[HSE06 hybrid DFT] Cs2SnCl2I2 in I4/mmm, No. 139, (100) surface plane, 8.3-Å-thick slab: calculated VBM–CBM gap = 2.71 eV [measured: bulk Cs2SnCl2I2 (I4/mmm): band gap 2.62 eV]
[DFT-LDA] SrTeO4 in C2/c, No. 15 (remark: doubtful: it includes the strain energy of another functional's geometry): ΔH_f = -2.10 eV/atom
[r2SCAN+D3(BJ)] Ca2CdI6 in C2/m, No. 12, nanosheet, 3L: cleavage energy = 0.18 J/m²
[r2SCAN+SOC] ordered Hf0.25Zr0.5Ti0.25Si2 in Amm2, No. 38, W substitutional on Zr, 1 out of 8: DOS within ~0.4 eV of E_F = 0.303 states/eV per atom
[r2SCAN+D3(BJ)-ATM] ScIn4N5 in Cm, (010) surface, 3.5 Å film: conduction band minimum below the vacuum level = 3.49 eV
[TASK] wolframite-type NiMoO4 in P2/c, Al substituting for Ni, 1 in 4 (remark: not the ground state): total spin moment per cell = 4.999 μB, largest atomic spin magnetic moment = 1.583 μB
[r2SCAN meta-GGA] Li2O in P42/mnm, (001) surface, 18.4 Å film: surface energy = 1.30 J/m²
[PET-MAD-S 1.6+D3(BJ) (machine-learned potential)] KTlSe3 in Cmc21, (110) surface, 12.0 Å film: surface energy = 0.33 J/m²
[DFT (PBEsol)] MoGe2 in Pnma: DOS within ~0.4 eV of E_F = 0.157 states/eV per atom
[HSE12s] Y4IrIn in F-43m, Ag substituting for Ir, 1 in 4: DOS within ~0.4 eV of E_F = 0.715 states/eV per atom
[EAM (force field)] CoCu5Al in I4mm, No. 107, (100) surface plane, 5.2-Å-thick slab (remark: doubtful: the cells may differ in a second way, such as a distortion that only some of them made, so their differences needn't come from the stated change): surface energy = 1.61 J/m²
[DFT (PBEsol)] ordered LaIr2As0.5P1.5 in P-4m2, No. 115, Ge substitutional on As, 1 out of 4: substitution energy = 0.04 eV
[r2SCAN+SOC] Zr3V2C5 in R-3m, No. 166, neutral Zr monovacancy (site 1 of 2), 40-atom supercell, referenced to the pure elements (remark: doubtful: it includes the strain energy of another functional's geometry): E_form = 8.11 eV
[r2SCAN+D3(BJ)] ordered Cd0.6Hg0.4Se0.8Te0.2 in P1, No. 1, Zn substitutional on Hg (next to 2 Se and 2 Te), 1 out of 6: substitution energy = -0.98 eV
[optPBE-vdW] FeNiSnO4 in Imma, neutral Ni-on-Sn antisite, 28-atom cell, from the pure elements (remark: doubtful: it includes the strain energy of another functional's geometry): E_form = 0.07 eV
[r2SCAN meta-GGA] MoI3 in Pmmn, No. 59: largest atomic spin magnetic moment = 2.196 μB
[r2SCAN meta-GGA] Hg2Zn5S6Se in Cm, No. 8: calculated largest energy gap near the Fermi level = 1.207 eV, calculated highest occupied to lowest unoccupied eigenvalue gap = 1.207 eV
[HSEsol] CsYbI3 in Pnma, No. 62, (001) surface plane, 16.6-Å-thick slab (remark: 4f levels left out): conduction band minimum below the vacuum level = 2.32 eV
[GAM] GeSb2Se2Te2 in Cm, No. 8, I substitutional on Te (next to 3 Ge and 3 Sb), 1 out of 12 (remark: doubtful: it includes the strain energy of another functional's geometry): substitution energy = -0.13 eV
[r2SCAN meta-GGA] BaAu2Sn in R-3m, (11-20) surface, 11.9 Å film: surface energy = 0.60 J/m²
[rev-vdW-DF2] Zr3TaN2 in Cmcm, No. 63: DOS within ~0.4 eV of E_F = 0.456 states/eV per atom
[vdW-DF] NbMnRuIr in F-43m, No. 216, (110) surface plane, 4.4-Å-thick slab (remark: doubtful: it includes the strain energy of another functional's geometry): surface energy = 2.12 J/m²
[HSE06 hybrid DFT] V2Ir9Zn in P4/mmm, No. 123, Cr substitutional on vanadium, 1 out of 8: substitution energy = 2.64 eV
[OFR2] CuSn2S4 in I41/amd, No. 141, Zn substitutional on Cu, 1 out of 4 (remark: doubtful: it includes the strain energy of another functional's geometry): substitution energy = -0.22 eV